HSE06, on the structure from r2SCAN+rVV10, of the electrons alone, at long wavelengths run on CuPt-ordered GaAlAs2 in R3m finished: Δn (HSE06) = 0.012, n (HSE06) = 3.060
HSE run on InGeSe in R3̄m finished: min[E_CB2(k) − E_CB1(k)] for k near the CBM (HSE06, up to 5 eV) = 0.86 eV